At the r²SCAN+rVV10 level, the band of the C-C stretch of CH bonded to two C and Hf (one mode per cell) at the reacting site before the step O-H* + (O)2Hf(C5H5)(NMe2)* → (O)3Hf(C5H5)* + HNMe2 (earlier: HfCp(NMe2)3 binds at O-H and loses NMe2 as HNMe2, then the grafted group loses NMe2 as HNMe2 to another O-H) on amorphous SiO2 with 4.1 OH per nm² (1.5 nm² cell) (remark: such values missed their lab check in r2SCAN+rVV10; one small patch, and a learned potential made the glass) shows a harmonic wavenumber of 1148 cm⁻¹ and a harmonic vibrational frequency upon H-to-D isotopic substitution of 1088 cm⁻¹.